First-principles data

Q: What does transition-state theory on r2SCAN+rVV10 give for the reaction [C4H7O]* + MoOCl4 → Cl* + [C4H7O]MoOCl3* at a full inhibitor layer of butanal (bound by butanal → C4H7O* + ½ H2; 5.6 per nm²) on bare (100) face of TiN (1.78 nm² surface unit cell, gas-phase pressure of 10 Pa) (remark: not checked against measurements; each molecule is taken to wait as the bound ion; no saddle was found; the adsorbed precursor is ionized, so this holds only at about one per cell; the product can fall back, so it assumes a further step that takes 1 s; the products lie above the transition state; with estimated vibrations)?
A: The log10 of the site-normalized net reaction rate in s⁻¹ at 250 °C, with competing channels neglected is -5.9, the log10 of the site-normalized net reaction rate in s⁻¹ at 400 °C, with competing channels neglected is -6.0 and the log10 of the site-normalized net reaction rate in s⁻¹ at 550 °C, with competing channels neglected is -7.6.

Q: What does transition-state theory on r2SCAN+rVV10 give for the reaction [CHO2]* + MoCl5 → Cl* + [CHO2]MoCl4* at a full inhibitor layer of HCOOH (bound by HCOOH + OH* → CHO2* + H2O; 4.5 per nm²) on amorphous Al<sub>2</sub>O<sub>3</sub> with 7.2 OH per 100 Å² of surface (1.11 nm² surface unit cell, gas-phase pressure of 10 Pa) (remark: not checked against measurements; an unconfirmed saddle; in the adsorbed product the ligand only bridges to the surface; one patch of a glass that a learned potential made; the product can fall back, so it assumes a further step that takes 1 s; the slab has a lower form; with estimated vibrations)?
A: The log10 of the site-normalized net reaction rate in s⁻¹ at 250 °C, with competing channels neglected is -9.7, the log10 of the site-normalized net reaction rate in s⁻¹ at 400 °C, with competing channels neglected is -10.8 and the log10 of the site-normalized net reaction rate in s⁻¹ at 550 °C, with competing channels neglected is -11.4.

Task: estimate the transition-state theory on ωB97M-V//r2SCAN+rVV10 result for the reaction N-H* + Hf(NMe2)4 → N-Hf(NMe2)3* + HNMe2 (Hf(NMe2)4 = tetrakis(dimethylamido)hafnium) at a full inhibitor layer of butylamine (bound by BuNH2 → C4H11N*; 1.7 per nm²), less one molecule per cell, on amorphous Si3N4 with 4.3 NH2 and 4.3 NH per nm² (1.16 nm² cell, gas at 10 Pa) (remark: not checked against measurements; its edge-sharing tetrahedra may be unusually reactive; one patch of a glass that a learned potential made; the slab has a lower form; with estimated vibrations).
Answer: log10 of the site-normalized net reaction rate in s⁻¹ at 150 °C, with competing channels neglected 4.1, log10 of the site-normalized net reaction rate in s⁻¹ at 250 °C, with competing channels neglected 4.1 and log10 of the site-normalized net reaction rate in s⁻¹ at 350 °C, with competing channels neglected 3.5

Q: What does transition-state theory on optB88-vdW//r2SCAN+rVV10 give for the reaction [C4H4N]* + Hf(NMe2)4 → NMe2* + [C4H4N]Hf(NMe2)3* (Hf(NMe2)4 = tetrakis(dimethylamido)hafnium) at a full inhibitor layer of pyrrole (bound by pyrrole → C4H4N* + ½ H2; 4.0 per nm²) on bare copper(111) (1.48 nm² surface unit cell, gas-phase pressure of 10 Pa) (remark: not checked against measurements; a product has no bond to the surface, and might desorb; the product can fall back, so it assumes a further step that takes 1 s; with estimated vibrations)?
A: The log10 of the site-normalized net reaction rate in s⁻¹ at 150 °C, with competing channels neglected is -14.9, the log10 of the site-normalized net reaction rate in s⁻¹ at 250 °C, with competing channels neglected is -14.6 and the log10 of the site-normalized net reaction rate in s⁻¹ at 350 °C, with competing channels neglected is -15.2.